otherwise H-covered Si(001)-2×1, reaction B(CH3)3(g) → B(CH3)2* + CH3* (dissociative adsorption) at the two atoms of one dimer (bare Si and bare Si), 2.36 nm² cell by r²SCAN+rVV10 (remark: this method missed its lab check on barriers) → activation barrier (from the adsorbed state) 0.07 eV, transition-state energy (relative to the separated reactants) -0.34 eV, reverse barrier 1.90 eV, overall barrier (largest rise from any state to a later one) 0.07 eV
fcc Ir [Fm-3m], Al migration by the vacancy mechanism, path: the lowest for long-range travel, on Ir's site, paired with a vacancy of Ir by PBEsol (remark: this method missed its lab check) → lowest principal value of the saddle's elastic dipole less the ground state's orientation average (positive if it expands the crystal) -2.4 eV, middle principal value of the saddle's elastic dipole less the ground state's orientation average (positive if it expands the crystal) 2.8 eV, highest principal value of the saddle's elastic dipole less the ground state's orientation average (positive if it expands the crystal) 15.2 eV
anatase TiO2 [I41/amd], Al–vacancy defect pair (Al_Ti–V_O), in its lowest form at each charge by r2SCAN (remark: not checked against measurements) → relaxation volume (charge +1, Fermi level at the valence band top) 3.6 Å³, relaxation volume (charge +1, Fermi level at the conduction band bottom) 3.0 Å³, slope of the formation energy with tensile biaxial strain in the (001) plane (charge +1, Fermi level at the valence band top) 15 meV/%, slope of the formation energy with tensile strain under uniaxial stress along [100] (charge +1, Fermi level at the valence band top, minimum over orientations) -59 meV/%, slope of the formation energy with tensile strain under uniaxial stress along [100] (charge +1, Fermi level at the valence band top, maximum over orientations) 72 meV/%
P21/c Hf0.5Zr0.5O2 with 12.5% of the cations replaced by Lu and 12.5% by Ta, stress-free, one quasi-random Hf12Zr12Lu4Ta4O64 cell by LDA (remark: not checked against measurements) → shortest edge of the pseudocubic cell 5.064 Å, middle edge of the pseudocubic cell 5.166 Å, longest edge of the pseudocubic cell 5.220 Å